unpassivated germanium (100) in the p(2×2) tilted-dimer structure, surface Ge atom (bonded to 3 Ge, and to Cl of the adsorbate; 0.5 Å below the adsorbate-free surface's top heavy atom; one of 2 alike) beside reacted Cl2 (split into 2 × Cl (on Ge)), adsorbate coverage of 0.78 per nm² | r²SCAN on r²SCAN+rVV10 geometries (remark: other products may be lower) | ground-state Bader charge of Ge 0.45 e | atoms-in-molecules (AIM) charge on Ge with the core vacancy present and its charge counted 0.20 e | CLS_max − CLS_min for Ge 3d5/2 over like atoms (initial state) 0.19 eV